DFT results

| Compound | Space group | System | Method | Result |
|---|---|---|---|---|
| In8AlGaAs10 (indium aluminum gallium arsenide) | Cm, #8 | uniaxial strain ε = +2% along [010] | DFT-r2SCAN | lattice constant a 7.318 Å; lattice constant b 21.71 Å; lattice constant c 7.318 Å; density 5.329 g/cm³; mean distance to the nearest neighbour 2.573 Å; shortest distance from As to its first shell of neighbours 2.473 Å |
| Ta-Pb compound TaPb2 | Fddd, #70 | - | DFT-PBEsol | volume 23.6 Å³ per atom |
| Sr3Al2O6 (strontium aluminum oxide) | I4/mmm, #139 | +1.2% isotropic strain within the (100) plane | LAK | hole mass (harmonic mean over directions) 1.113 m_e |
| Ga3N2Sb | R32, #155 | - | HSE12s | theoretical smallest direct gap 1.950 eV; hole mass (harmonic mean over directions) 1.791 m_e |
| SrPbCl6 | R-3m | - | mTASK | mean electron effective mass 0.38 electron masses |
| cubic SrSnO3 | - | +1.5% isotropic strain within the (111) plane | SG4 | mean electron effective mass 0.18 electron masses |
| Ni-Au compound Ni3Au | P63/mmc, #194 | - | AM05 | volume 12.0 Å³ per atom |
| Sr2Cu2SnSe5 (strontium copper tin selenide) | C2/m, #12 | - | PET-OMat-S (machine-learned potential) | formation energy -0.94 eV per atom |
| Sr3WO6 | C2/m | - | SevenNet-l3i5 (machine-learned potential) | bulk modulus 102 GPa |
| PdPt2AgO6 (palladium platinum silver oxide) | Cmmm, #65 | - | DFT-r2SCAN | density of states within about 0.2 eV of the Fermi level 0.381 states/eV per atom |
| Ti2PtNiSi2 (titanium platinum nickel silicide) | R3m, #160 | - | DFT-PBEsol | hole mass (harmonic mean over directions) 1.240 m_e; shear modulus (Hill average) 82.67 GPa; Young's modulus (Hill average) 214.0 GPa; elastic constant C11 287.1 GPa; elastic constant C12 120.9 GPa |
| anti-Ruddlesden–Popper Ca4As2O | I4/mmm | +1.5% biaxial strain in the (100) plane, other dimensions held | TASK | theoretical band gap 2.32 eV |